Simulation summary

With r2SCAN+rVV10, we obtain for restructured a-SiO2 terminated by free OH after adsorption of 1.4 HCl molecules per nm² (simulation cell with a 1.45 nm² cross-section parallel to the surface) (remark: a rebuilt layer, which a real surface needn't reach; one patch of a glass that a learned potential made) a back-bond scission count per cell of 6.